First-principles data

[GGA-PBEsol] Nb2Sn (I4/mmm): elastic stiffness constant C13 = 112.0 GPa, elastic stiffness constant C33 = 288.2 GPa, elastic stiffness constant C44 = 91.62 GPa, Hill-averaged Poisson ratio = 0.280, longitudinal wave velocity of the polycrystalline aggregate = 5.569 km s⁻¹, S-wave velocity of the polycrystalline material = 3.077 km s⁻¹
[r²SCAN+rVV10] F6 In1 Sc1 Sn1 (P3) (remark: doubtful): elastic stiffness constant C13 = 11.22 GPa, elastic stiffness constant C33 = 17.96 GPa, elastic stiffness constant C44 = 15.01 GPa, Hill-averaged Poisson ratio = 0.250
[GGA-PBEsol] Ni1 Rh4 (R-3m): elastic stiffness constant C13 = 147.4 GPa, elastic stiffness constant C33 = 522.0 GPa, elastic stiffness constant C44 = 138.7 GPa, largest local spin magnetic moment μ_spin = 0.514 μB, Hill-averaged Poisson ratio = 0.264, longitudinal wave velocity of the polycrystalline aggregate = 6.360 km s⁻¹
[GGA-PBEsol] ordered ZnS0.8Te0.2 (I-4): elastic stiffness constant C13 = 57.98 GPa, elastic stiffness constant C33 = 97.70 GPa, elastic stiffness constant C44 = 44.07 GPa, Hill-averaged Poisson ratio = 0.305, longitudinal wave velocity of the polycrystalline aggregate = 4.941 km s⁻¹, S-wave velocity of the polycrystalline material = 2.619 km s⁻¹
[GGA-PBEsol] Cu1 Fe2 Ni3 (P4/mmm): elastic stiffness constant C13 = 166.1 GPa, elastic stiffness constant C33 = 294.4 GPa, elastic stiffness constant C44 = 135.0 GPa, largest local spin magnetic moment μ_spin = 2.548 μB, Hill-averaged Poisson ratio = 0.301, longitudinal wave velocity of the polycrystalline aggregate = 6.011 km s⁻¹
[GGA-PBEsol] Ca1 F6 Ga1 In1 (P312): elastic stiffness constant C13 = 21.20 GPa, elastic stiffness constant C33 = 27.89 GPa, elastic stiffness constant C44 = 9.20 GPa, Hill-averaged Poisson ratio = 0.363
[GGA-PBEsol] LaCu2InO4 (P-3m1): elastic stiffness constant C13 = 92.89 GPa, elastic stiffness constant C33 = 244.5 GPa, elastic stiffness constant C44 = 10.59 GPa, Hill-averaged Poisson ratio = 0.404, longitudinal wave velocity of the polycrystalline aggregate = 4.967 km s⁻¹, S-wave velocity of the polycrystalline material = 1.995 km s⁻¹
[GGA-PBEsol] As2 Hg1 K2 Na2 (R-3m): elastic stiffness constant C13 = 10.47 GPa, elastic stiffness constant C33 = 44.45 GPa, elastic stiffness constant C44 = 2.24 GPa, Hill-averaged Poisson ratio = 0.358
[GGA-PBEsol] Hf2 Rh1 Zn1 (P4/mmm): elastic stiffness constant C13 = 124.0 GPa, elastic stiffness constant C33 = 195.4 GPa, elastic stiffness constant C44 = 56.09 GPa, Hill-averaged Poisson ratio = 0.359, longitudinal wave velocity of the polycrystalline aggregate = 4.141 km s⁻¹, S-wave velocity of the polycrystalline material = 1.943 km s⁻¹
[GGA-PBEsol] SnMoO4 (I41md) (remark: not the ground state): elastic stiffness constant C13 = 162.0 GPa, elastic stiffness constant C33 = 430.6 GPa, elastic stiffness constant C44 = 95.49 GPa, largest local spin magnetic moment μ_spin = 1.152 μB, Hill-averaged Poisson ratio = 0.317, longitudinal wave velocity of the polycrystalline aggregate = 7.167 km s⁻¹
[GGA-PBEsol] Mg1 S1 Se2 Zn2 (I-4m2): elastic stiffness constant C13 = 51.92 GPa, elastic stiffness constant C33 = 85.51 GPa, elastic stiffness constant C44 = 28.49 GPa, Hill-averaged Poisson ratio = 0.335, longitudinal wave velocity of the polycrystalline aggregate = 4.669 km s⁻¹, S-wave velocity of the polycrystalline material = 2.327 km s⁻¹
[GGA-PBEsol] BaMgBiF (P4/nmm): elastic stiffness constant C13 = 28.90 GPa, elastic stiffness constant C33 = 45.06 GPa, elastic stiffness constant C44 = 28.61 GPa, Hill-averaged Poisson ratio = 0.251, longitudinal wave velocity of the polycrystalline aggregate = 3.377 km s⁻¹, S-wave velocity of the polycrystalline material = 1.946 km s⁻¹